tin-doped diamond (Fd-3m, 3.12% of C sites substituted, 5.5×10²¹ cm⁻³), neutral dopants on a regular lattice, r2SCAN cell of the dopant-free crystal, SOC off by TASK on r2SCAN geometries (remark: not checked against measurements) → dopant scattering strength for electrons 0.34 eV from the band edge at scattering vector 1.25 Å⁻¹, as rms matrix element times cell volume 39 eV Å³